{"formula": "O₃SnZn", "sg": "Cm, No. 8", "xc": "PBE", "lattice constant a [Å]": 13.34, "lattice constant b [Å]": 3.264, "lattice constant c [Å]": 6.213, "density [g/cm³]": 5.857, "mean distance to the nearest neighbour [Å]": 1.988, "β of the conventional cell [°]": 103.3}